Formula; Space group; System; Method; Remark; Ti local moment for q = -2 (PAW sphere) [Bohr magnetons]; Ti local moment for q = -4 (PAW sphere) [Bohr magnetons]
hexagonal La2O3; P-3m1; Ti on La's site; r2SCAN; the spin is unsure; 0.84; 0.32